DFT results

| Crystal | Space group | Functional | Remark | E_f [eV atom⁻¹] |
|---|---|---|---|---|
| Al3BP2As2 | Pmm2 | r2SCAN | - | -0.4 |
| BaSr4N2Te2 | #12 | r2SCAN+D3(BJ) | - | -1.2 |
| Ta3Nb5AlGaGe2 | #1 | vdW-DF2 | - | -0.2 |
| SrLaN4 | C2 | HSE06 | doubtful: it includes the strain energy of another functional's geometry | -0.6 |
| CaAuLi | Imm2 | OFR2 | - | -0.5 |
| GeBiSe3 | R-3 | LDA | - | -0.3 |
| B5N3PAs | Imm2 | SG4 | - | -0.3 |
| TaIrPtNi | #119 | HSE06 | - | -0.7 |
| CsRbK2ZnP2 | #160 | r2SCAN | - | -0.5 |
| Pd4AuCuSn2 | #38 | SevenNet-l3i5 (machine-learned potential) | - | -0.4 |
| Nb3ZrS5Te3 | #156 | rVV10 | - | -0.9 |
| Sn7Si | #160 | PET-OMat-S (machine-learned potential) | - | 0.1 |